1. gaseous SF2Br, name: bromodifluorosulfur: ωB97M-V//ωB97X-D3(BJ) (remark: not checked against measurements) vertical ionization energy 10.44 eV, vertical electron affinity 2.57 eV, adiabatic electron affinity 3.61 eV, anion vertical detachment energy 4.12 eV
2. gaseous AlMe(SH), name: methyl(sulfanyl)aluminium: ωB97M-V//ωB97X-D3(BJ) (remark: not checked against measurements) vertical ionization energy 7.40 eV, adiabatic ionization energy 6.55 eV, vertical electron affinity 1.09 eV, adiabatic electron affinity 1.49 eV, anion vertical detachment energy 1.76 eV
3. gaseous InH2(NHMe), name: dihydrido(methylamido)indium: PBE0-D3(BJ)//ωB97X-D3(BJ) (remark: not checked against measurements) vertical ionization energy 8.28 eV, adiabatic ionization energy 7.72 eV, adiabatic electron affinity 0.37 eV, anion vertical detachment energy 1.06 eV
4. gaseous AlH(NHtBu), name: (tert-butylamido)hydridoaluminium: B2GP-PLYP-D3(BJ)//ωB97X-D3(BJ) (remark: not checked against measurements) vertical ionization energy 7.37 eV, adiabatic ionization energy 6.20 eV, vertical electron affinity 0.52 eV, adiabatic electron affinity 0.91 eV, anion vertical detachment energy 1.25 eV
5. gaseous Ir(SiH3)(CO)2, name: dicarbonyl(silyl)iridium: B2GP-PLYP-D3(BJ)//ωB97X-D3(BJ) (remark: not checked against measurements) vertical ionization energy 8.70 eV, adiabatic ionization energy 8.21 eV, vertical electron affinity 1.56 eV, adiabatic electron affinity 1.83 eV, anion vertical detachment energy 2.03 eV
6. gaseous AlF(NH2), name: amidofluoroaluminium: B2GP-PLYP-D3(BJ)//ωB97X-D3(BJ) (remark: not checked against measurements) vertical ionization energy 8.56 eV, adiabatic ionization energy 7.58 eV, vertical electron affinity 1.08 eV, adiabatic electron affinity 1.35 eV, anion vertical detachment energy 1.64 eV
7. gaseous SbHBr, name: bromohydridoantimony: PBE0-D3(BJ)//ωB97X-D3(BJ) (remark: not checked against measurements) vertical ionization energy 8.39 eV, adiabatic ionization energy 8.35 eV, vertical electron affinity 1.51 eV, adiabatic electron affinity 1.64 eV, anion vertical detachment energy 1.69 eV
8. gaseous LaH2(NH2), name: amidodihydridolanthanum: r2SCAN-D4//ωB97X-D3(BJ) (remark: not checked against measurements) vertical ionization energy 8.13 eV, adiabatic ionization energy (the cation is rearranged) 6.36 eV, vertical electron affinity 0.57 eV, adiabatic electron affinity 0.65 eV, anion vertical detachment energy 0.72 eV
9. gaseous mmp, name: 1-methoxy-2-methyl-2-propoxyl radical: B2GP-PLYP-D3(BJ)//ωB97X-D3(BJ) (remark: not checked against measurements) vertical ionization energy 9.31 eV, adiabatic ionization energy (the cation is rearranged) 5.41 eV, vertical electron affinity 1.81 eV, anion vertical detachment energy 2.15 eV
10. gaseous AlH3(OMe2), name: (dimethyl ether)trihydridoaluminium: PBE0-D3(BJ)//ωB97X-D3(BJ) (remark: not checked against measurements) vertical ionization energy 9.68 eV, adiabatic ionization energy 8.54 eV
11. gaseous CrI2, name: chromium diiodide: CCSD(T)//ωB97X-D3(BJ) (remark: not checked against measurements) vertical ionization energy 8.97 eV, adiabatic ionization energy (the cation is rearranged) 9.06 eV, adiabatic electron affinity 2.96 eV
12. gaseous Sr(O2CH), name: (formato)strontium: CCSD(T)//ωB97X-D3(BJ) (remark: not checked against measurements) vertical ionization energy 5.25 eV, adiabatic ionization energy 5.15 eV, vertical electron affinity 0.87 eV, adiabatic electron affinity 0.91 eV, anion vertical detachment energy 0.96 eV
13. gaseous RhCp(CO)(OH2), name: aqua(carbonyl)(cyclopentadienyl)rhodium: PBE0-D3(BJ)//ωB97X-D3(BJ) (remark: not checked against measurements) vertical ionization energy 6.52 eV, adiabatic ionization energy 6.23 eV, vertical electron affinity 0.26 eV, adiabatic electron affinity (the anion is in loosely held pieces) 1.27 eV
14. gaseous GaH(NMe3), name: hydrido(trimethylamine)gallium: r2SCAN-D4//ωB97X-D3(BJ) (remark: not checked against measurements) vertical ionization energy 6.91 eV, adiabatic ionization energy 6.54 eV
15. gaseous RuI(CO)3, name: tricarbonyliodoruthenium: B2GP-PLYP-D3(BJ)//ωB97X-D3(BJ) (remark: not checked against measurements) vertical ionization energy 8.50 eV, adiabatic ionization energy 7.78 eV, adiabatic electron affinity 3.29 eV
16. gaseous XeF4, name: xenon tetrafluoride: B2GP-PLYP-D3(BJ)//ωB97X-D3(BJ) (remark: not checked against measurements) vertical ionization energy 12.85 eV, adiabatic ionization energy 12.66 eV, vertical electron affinity 1.42 eV, adiabatic electron affinity 3.35 eV, anion vertical detachment energy 5.31 eV
17. gaseous WSCl2, name: dichlorosulfidotungsten: CCSD(T)//ωB97X-D3(BJ) (remark: not checked against measurements; a ground state's spin is unsure) vertical ionization energy 8.45 eV, adiabatic ionization energy 8.25 eV, vertical electron affinity 2.04 eV, adiabatic electron affinity 2.11 eV, anion vertical detachment energy 2.15 eV
18. gaseous ZrH2Cl2, name: dichlorodihydridozirconium: B2GP-PLYP-D3(BJ)//ωB97X-D3(BJ) (remark: not checked against measurements) vertical ionization energy 11.10 eV, adiabatic ionization energy (the cation is rearranged) 8.38 eV, vertical electron affinity 0.98 eV, adiabatic electron affinity 1.32 eV, anion vertical detachment energy 1.58 eV
19. gaseous SiFI, name: fluoroiodosilylene: B2GP-PLYP-D3(BJ)//ωB97X-D3(BJ) vertical ionization energy 9.54 eV, adiabatic ionization energy 9.33 eV
20. gaseous YOBr, name: bromooxoyttrium: r2SCAN-D4//ωB97X-D3(BJ) (remark: not checked against measurements) vertical ionization energy 8.92 eV, adiabatic ionization energy 8.76 eV, vertical electron affinity 1.30 eV, adiabatic electron affinity 1.41 eV, anion vertical detachment energy 1.44 eV
21. gaseous SiMe2(SMe), name: (methanethiolato)dimethylsilicon: B2GP-PLYP-D3(BJ)//ωB97X-D3(BJ) (remark: not checked against measurements) vertical ionization energy 7.06 eV, adiabatic ionization energy 5.99 eV, vertical electron affinity 0.55 eV, adiabatic electron affinity 1.22 eV, anion vertical detachment energy 1.92 eV
22. gaseous ZrCl4(SMe2), name: tetrachloro(dimethyl sulfide)zirconium: B2GP-PLYP-D3(BJ)//ωB97X-D3(BJ) (remark: not checked against measurements) vertical ionization energy 9.93 eV, adiabatic ionization energy (the cation is in loosely held pieces) 9.01 eV, vertical electron affinity 0.81 eV, adiabatic electron affinity 1.24 eV, anion vertical detachment energy 1.59 eV
23. gaseous SnCl3(OH), name: trichloro(hydroxo)tin: CCSD(T)//ωB97X-D3(BJ) (remark: not checked against measurements) vertical ionization energy 12.13 eV, adiabatic ionization energy 11.23 eV, vertical electron affinity 0.93 eV, adiabatic electron affinity 2.16 eV, anion vertical detachment energy 3.61 eV
24. gaseous C2H5I, name: iodoethane: PBE0-D3(BJ)//ωB97X-D3(BJ) vertical ionization energy 9.20 eV, adiabatic ionization energy 9.11 eV